{"compound": "Zn2In2S5", "space_group": "P63mc", "system": "holes", "method": "HSE06+SOC", "max. power factor/τ (T = 300 K) [×10¹⁰ W/(m K² s)]": 7.6, "max. power factor/τ (T = 600 K) [×10¹⁰ W/(m K² s)]": 16, "max. power factor/τ (T = 900 K) [×10¹⁰ W/(m K² s)]": 20}
{"compound": "W₂CrMn₃", "space_group": "R-3m", "method": "r2SCAN", "paramagnetic Curie–Weiss temperature [K]": -1430}
{"compound": "Sr₆ZnOs₂O₁₂", "space_group": "C2/m", "method": "r2SCAN", "modulus of the osmium nuclear quadrupole coupling e²Qq/h [MHz]": 57.0, "Os NQR frequency ν_NQR (highest line) [MHz]": 29.0}
{"compound": "Ca₂ScIrO₆", "space_group": "C2/m", "method": "r2SCAN", "quadratic spin-wave dispersion coefficient [meV Å²]": 274, "exchange stiffness A [pJ/m]": 1.8}
{"compound": "Np₂OF₈", "space_group": "Immm", "method": "r²SCAN+rVV10", "per-atom electron population of the occupied Np(6d) states": 1.2, "barycentre of the filled part of the Np 6d band referenced to the valence band edge Ev [eV]": -4.83, "per-atom electron population of the occupied Np(5f) states": 3.5, "barycentre of the filled part of the Np 5f band referenced to the valence band edge Ev [eV]": -1.83, "per-atom electron population of the occupied O(2p) states": 4.4, "barycentre of the filled part of the O 2p band referenced to the valence band edge Ev [eV]": -2.99}
{"compound": "SrNpIrO₆", "space_group": "P-31c", "system": "Ir-193 Moessbauer spectrometry", "method": "r2SCAN", "Ir Mössbauer ΔEQ [mm/s]": -4.14, "principal EFG component Vzz at the Ir site [×10²¹ V/m²]": -26.8, "electric field gradient asymmetry η at the iridium nucleus": 0.16}
{"compound": "La₂MgGeO₆", "space_group": "R-3", "system": "Ca_{La}, at the allowed chemical potentials that minimize its formation energy", "method": "r²SCAN with HSE06 band edges", "defect formation energy with EF halfway between the VBM and CBM [eV]": -0.43}
{"compound": "ZrRu₂Zn", "space_group": "P4/mmm", "method": "r²SCAN+SOC", "MAE/V [MJ/m³]": -0.16, "MAE [meV per magnetic atom]": -0.030}
{"compound": "Ba₂Cu", "space_group": "C2/m", "method": "r2SCAN", "principal EFG component Vzz at the Cu site [×10²¹ V/m²]": -3.37, "electric field gradient asymmetry η at the copper nucleus": 0.21, "modulus of the copper nuclear quadrupole coupling e²Qq/h [MHz]": 17.9, "Cu NQR frequency ν_NQR (highest line) [MHz]": 9.04}
{"compound": "YBiSe₃", "space_group": "P2₁/m", "method": "r²SCAN+rVV10 and r²SCAN", "h⁺ polaron eff. mass [m_0]": 1.0}
{"compound": "Ni₂RhPt₈", "space_group": "C2/m", "method": "r²SCAN+SOC", "MAE/V [MJ/m³]": 1.66, "MAE [meV per magnetic atom]": 0.55, "magnetocrystalline anisotropy field μ₀H_A [T]": 11, "hardness parameter κ": 3.71, "theoretical limit of the magnetic energy product (BH)_max [kJ/m³]": 30}
{"compound": "Mg2SiO4", "space_group": "Fd-3m", "system": "interstitial Si, in the growth that favours it most", "method": "r²SCAN with HSE06 band edges", "remark": "further charges may be stable", "formation energy at the VBM for charge state +4 [eV]": -8.08, "formation energy at the VBM for charge state +2 [eV]": -1.89, "formation energy at the VBM for charge state +1 [eV]": 2.42, "formation energy at the VBM for charge state 0 [eV]": 7.52}